Ti2NbCN2 (space group I4mm), (110) surface, 10.7 Å film / GGA-PBEsol / surface energy 1.61 J/m^2
(11-20) rhombohedral AuFeSr$_2$O$_6$ surface (space group R-3), 8.4 Å film / MACE-MPA-0 (machine-learned potential) (remark: not the ground state) / surface energy 0.73 J/m^2
(101) tetragonal Ga$_4$Rh$_5$Ti surface (space group P4/mmm), 11.5 Å film / HSE06 (remark: doubtful: it includes the strain energy of another functional's geometry) / surface energy 2.21 J/m^2
(100) tetragonal AlPd$_2$ScSr surface (space group I-4m2), 8.5 Å film / vdW-DF (remark: doubtful: it includes the strain energy of another functional's geometry) / surface energy 1.08 J/m^2
lapieite (NiCuSbS$_3$), (010) facet, 3.7 Å film / r²SCAN / surface energy 0.55 J/m^2
(10-10) hexagonal Ga$_2$Au$_3$Pd$_3$ surface (space group P-62m), 18.3 Å film / GGA-PBEsol / surface energy 1.34 J/m^2
(100) tetragonal AlTiN surface (space group I-4m2), 8.3 Å film / GGA-PBEsol / surface energy 1.23 J/m^2
(001) monoclinic Pd$_6$Pt$_2$Nb surface (space group C2/m), 11.8 Å film / HSE12s (remark: doubtful: it includes the strain energy of another functional's geometry) / surface energy 1.42 J/m^2
(11-20) trigonal Pd$_2$LaCaAs$_2$ surface (space group P-3m1), 4.3 Å film / PET-OMat-S (machine-learned potential) / surface energy 0.99 J/m^2
(10-10) trigonal Ga$_6$SbAs$_5$ surface (space group P31m), 6.1 Å film / GGA-PBEsol / surface energy 0.62 J/m^2
(001) orthorhombic Sn$_2$Pd$_8$Pt surface (space group Immm), 17.8 Å film / HSE06 (remark: doubtful: it includes the strain energy of another functional's geometry) / surface energy 1.41 J/m^2
(110) cubic ZnAuPd$_2$ surface (space group Fm-3m), 4.4 Å film / PET-OMat-S (machine-learned potential) / surface energy 1.04 J/m^2